Calculated properties

| crystal | symmetry | method | lowest optical phonon at the zone centre (negative if imaginary) [cm⁻¹] |
|---|---|---|---|
| Cu4Rh2NiAl7 | C2/m, monoclinic | PET-OMat-S (machine-learned potential) | 78.15 |